Computed values

At the r2SCAN+rVV10 level, Pb adatom on a free-standing 1T-ZrS2 monolayer with a nearest-neighbour S divacancy across the layer, one vacancy in the top and one in the bottom face (at the transition state for passing through) (remark: the spin state depends on the k-mesh) shows a Hirshfeld magnetic moment of Pb of 0.00 Bohr magnetons and a M_tot of 2 Bohr magnetons.